Simulation summary

YZr2N3 [P-3m1] by DFT (r2SCAN) => density 6.77 g/cm³, energy above competing phases 39 meV/atom, cohesive energy 6.91 eV/atom, states at Fermi level 0.24 per eV per atom
MoTc2Ti [Fm-3m] by DFT (r2SCAN) => density 9.50 g/cm³, energy above competing phases -50 meV/atom, cohesive energy 6.11 eV/atom, states at Fermi level 0.32 per eV per atom
PtSe [P42/mmc] by r2SCAN+D4 => density 10.62 g/cm³
Ca3GeTe4 [R-3m] by DFT (r2SCAN) => density 4.68 g/cm³, energy above competing phases 58 meV/atom, cohesive energy 3.80 eV/atom
As2Se11W4 [P3] by r2SCAN+rVV10 => density 6.87 g/cm³, energy above competing phases 37 meV/atom, cohesive energy 4.52 eV/atom
MgN2Nb [P63/mmc] by DFT (r2SCAN) => density 5.81 g/cm³, cohesive energy 5.68 eV/atom, states at Fermi level 0.329 per eV per atom
Ba3S5Zr [P4/mmm] by r2SCAN+rVV10 => density 4.15 g/cm³, energy above competing phases 40 meV/atom, cohesive energy 5.37 eV/atom
BeRu2Si [Fm-3m] by DFT (r2SCAN) => density 8.61 g/cm³, energy above competing phases -22 meV/atom, states at Fermi level 0.61 per eV per atom
Pd8Zn9 [Immm] by DFT (r2SCAN) => density 10.11 g/cm³, energy above competing phases 5 meV/atom, cohesive energy 3.27 eV/atom, states at Fermi level 0.22 per eV per atom
Bi3S6Sc [R-3] by r2SCAN+rVV10 => density 5.51 g/cm³, energy above competing phases 62 meV/atom, cohesive energy 3.86 eV/atom
PbCu6O8 [Fm-3m] by r2SCAN+U => density 5.99 g/cm³, energy above competing phases 22 meV/atom; vs lab value: density 6.1 g/cm³ (murdochite, calculated from unit cell, X-ray)
BiRhSe [P213] by r2SCAN+rVV10 => density 10.32 g/cm³, energy above competing phases -110 meV/atom, cohesive energy 4.19 eV/atom; vs lab value: density 10.47 g/cm³ (pyrite type, 298 K, ordered, X-ray density)
Ga7La8Si9 [P-6m2] by r2SCAN+rVV10 => density 5.79 g/cm³, energy above competing phases 18 meV/atom, cohesive energy 4.90 eV/atom, states at Fermi level 0.32 per eV per atom
Ag6LiPd [Fm-3m] by DFT (r2SCAN) => density 9.51 g/cm³, energy above competing phases 9 meV/atom, cohesive energy 2.96 eV/atom, states at Fermi level 0.23 per eV per atom
Ba12Hf6O36TiZr5 [C2/m] by DFT (r2SCAN) => density 7.23 g/cm³, energy above competing phases 2 meV/atom, cohesive energy 6.91 eV/atom
In2O11Ta4 [R-3c] by DFT (r2SCAN) => density 8.75 g/cm³, energy above competing phases 49 meV/atom